First-principles data

Si(100)-(2×1), with one H on each dimer atom, etch step H2O2(g) → H2O (near the surface, with no covalent bond to it) + O (on its neighbour Ge and a further Si), with the surface's Ge-Si parted (the first reaction of H2O2 near the Si-Ge back bond of (*Ge)(*Si)(*SiH)SiH; Ge in place of one of the site's Si neighbours), 1.18 nm² cell
functional: rev-vdW-DF2//r2SCAN+rVV10
remark: not checked against measurements
adsorption energy before reaction (negative if bound): -0.26 eV
reaction energy (from the separated reactants to the product): -3.93 eV